Calculated properties

When trigonal ordered Cd<sub>0.5</sub>Hg<sub>0.5</sub>S (space group P3m1) (+2% [11-20] uniaxial strain) is calculated with WC, the calculated VBM–CBM gap is 0.00 eV. We ran GW (G0W0@PBE) on tetragonal ordered Cd<sub>0.5</sub>Zn<sub>0.5</sub>Te (space group P-4m2) and found that its calculated VBM–CBM gap is 1.65 eV. When HgO (space group P3221) (-0.75% biaxial strain in the (0001) plane) is calculated with HSE06@PBE, the calculated VBM–CBM gap is 2.14 eV. Experiment gives unstrained HgO (Pnma) a band gap of 2.2 eV. When tetragonal ordered ZnSe<sub>0.5</sub>S<sub>0.5</sub> (space group P-4m2) is calculated with SCAN, the calculated VBM–CBM gap is 2.13 eV. We ran DFT (LDA) on an isolated sheet of ScSbSe<sub>2</sub>Te and found that its calculated VBM–CBM gap is 0.68 eV. We ran GW (G0W0@PBEsol) on rhombohedral CuAlTi<sub>2</sub>O<sub>6</sub> (space group R3) (biaxial ε<sub>∥</sub> = -2.25%, (0001) plane) and found that its calculated VBM–CBM gap is 1.91 eV. When rhombohedral VNbCN (space group R3m) (biaxial ε<sub>∥</sub> = -1.6%, (0001) plane) is calculated with DFT-PBE, the calculated VBM–CBM gap is 0.00 eV. We ran DFT-HSE06 on tetragonal ordered Mg<sub>0.5</sub>Zn<sub>0.5</sub>F<sub>2</sub> (space group P-42<sub>1</sub>m) (biaxial ε<sub>∥</sub> = +2%, (001) plane) and found that its calculated VBM–CBM gap is 7.04 eV. When tetragonal PTO (space group I4/mcm) (under 12 GPa) is calculated with BLYP, the calculated VBM–CBM gap is 1.58 eV. We ran rSCAN on cubic cesium hexachlorogermanate (space group Fm-3m) (biaxial ε<sub>∥</sub> = -2.25%, (001) plane) and found that its calculated VBM–CBM gap is 2.41 eV. We ran r²SCAN+rVV10 on rhombohedral PbMnO<sub>2</sub> (space group R-3m) and found that its calculated VBM–CBM gap is 0.00 eV. When cubic Cs<sub>4</sub>CdPb<sub>3</sub>Br<sub>12</sub> (space group Im-3m) (biaxial ε<sub>∥</sub> = -1.2%, (001) plane) is calculated with SCAN, the calculated VBM–CBM gap is 1.86 eV. We ran r²SCAN+D3(BJ) on trigonal In<sub>2</sub>Ga<sub>2</sub>SSe<sub>3</sub> (space group P3m1) (biaxial ε<sub>∥</sub> = -2%, (0001) plane) and found that its calculated VBM–CBM gap is 1.19 eV. We ran DFT-PBE on an isolated sheet of titanium ditelluride and found that its calculated VBM–CBM gap is 0.00 eV. When trigonal Sc<sub>2</sub>AlN<sub>3</sub> (space group P-3m1) is calculated with DFT-PBE, the calculated VBM–CBM gap is 0.39 eV. We ran PBE0@PBE on tetragonal RbAgO (space group I4/mmm) and found that its calculated VBM–CBM gap is 3.72 eV. We ran HSE06@PBE on rhombohedral ordered Hf<sub>0.5</sub>Zr<sub>0.5</sub>O<sub>2</sub> (space group R-3m) and found that its calculated VBM–CBM gap is 5.53 eV. We ran DFT-r2SCAN on hexagonal SrCuSb (space group P6<sub>3</sub>/mmc) (-2% [0001] uniaxial strain) and found that its calculated VBM–CBM gap is 0.17 eV. When Tl3Al (space group P-6m2) is calculated with DFT-PBE, the calculated VBM–CBM gap is 0.00 eV. When monoclinic tantalum disulfide (space group C2/m) is calculated with PBE+D3(BJ), the calculated VBM–CBM gap is 0.00 eV. When trigonal ZrTaAlC (space group P-3m1) (cell parameters taken from TiTaAlC) is calculated with DFT (LDA), the calculated VBM–CBM gap is 0.00 eV. When a sheet of PtSe2 (+1.2% biaxial strain in its plane) is calculated with DFT-HSE06 (remark: doubtful: the k-points may have missed a band edge, or a crossing of bands), the calculated VBM–CBM gap is 1.94 eV. When Cd2STe (space group P3m1) is calculated with r²SCAN+D3(BJ), the calculated VBM–CBM gap is 0.53 eV. When Hf3N2S3 (space group P-62m) is calculated with DFT-PBEsol, the calculated VBM–CBM gap is 0.00 eV. We ran LAK on C (space group Ia-3) and found that its calculated VBM–CBM gap is 3.03 eV. In the lab, C (adamantine) shows a band gap of 5.6 eV (300 K). We ran PBE0@PBE on trigonal GeBi<sub>2</sub>Sb<sub>2</sub>S<sub>7</sub> (space group P3m1) and found that its calculated VBM–CBM gap is 1.40 eV. We ran SCAN on orthorhombic PtPdSi<sub>2</sub> (space group Pmc2<sub>1</sub>) and found that its calculated VBM–CBM gap is 0.00 eV. When orthorhombic ordered GaP<sub>0.5</sub>As<sub>0.5</sub> (space group Cmm2) (-3% [100] uniaxial strain) is calculated with DFT-PBEsol, the calculated VBM–CBM gap is 0.89 eV. Measurements on unstrained GaP0.5As0.5 (alloy, F-43m) find a band gap of 2.05 eV. When tetragonal Fe<sub>3</sub>Ni<sub>5</sub>Zn<sub>2</sub> (space group P4/mmm) (+2.25% [100]/[001] shear strain) is calculated with DFT-PBE, the calculated VBM–CBM gap is 0.00 eV. When rock-salt PbTe (space group Fm-3m) (+2.4% biaxial strain in the (111) plane, other dimensions held) is calculated with DFT (LDA), the calculated VBM–CBM gap is 0.51 eV. Experimentally, unstrained PbTe (rock salt, Fm-3m) has a band gap of 0.31 eV (300 K). We ran DFT-PBEsol on LiZnC12 (space group P6/mmm) (-1.6% biaxial strain in the (11-20) plane) and found that its calculated VBM–CBM gap is 0.00 eV. When monoclinic Sn<sub>4</sub>Ge<sub>4</sub>Se<sub>7</sub>Te (space group Pm) (+3% uniaxial deformation along [100], cell otherwise fixed) is calculated with DFT (LDA), the calculated VBM–CBM gap is 0.73 eV.